Calculated properties

## HfZr2Ni3Al3 (space group Amm2), (010) surface, 5.9 Å film
PBE results
surface formation energy: 2.12 J/m^2

## rhombohedral Al$_{2}$NP (11$\bar{2}$0) surface (space group R3m, No. 160), slab thickness = 5.2 Å
PBEsol results
surface formation energy: 0.88 J/m^2

## Hf2GeSi3 (space group C2), (100) surface, 6.6 Å film
r2SCAN results
remark: doubtful: it includes the strain energy of another functional's geometry
surface formation energy: 1.83 J/m^2

## Pt (platinum), (1 1 0) surface, slab thickness = 4.2 Å
r2SCAN results
surface formation energy: 2.20 J/m^2
measured: Pt (Fm-3m): mean surface energy = 2.28 J/m² (polycrystal)

## monoclinic InGaS$_{3}$ (0 1 0) surface (space group Cm, No. 8), slab thickness = 5.8 Å
PBE+D3 results
remark: doubtful: it includes the strain energy of another functional's geometry
surface formation energy: 0.54 J/m^2

## tetragonal Zr$_{4}$TaC$_{5}$ (1 1 0) surface (space group I4/mmm, No. 139), slab thickness = 6.9 Å
SevenNet-l3i5 (machine-learned potential) results
surface formation energy: 1.75 J/m^2

## B2 cobalt monoaluminide (1 1 0) surface (space group Pm$\bar{3}$m, No. 221), slab thickness = 8.0 Å
r2SCAN results
remark: doubtful: it includes the strain energy of another functional's geometry
surface formation energy: 2.48 J/m^2

## clinoenstatite-type magnesium metagermanate (0 0 1) surface, slab thickness = 7.6 Å
PBEsol results
surface formation energy: 1.37 J/m^2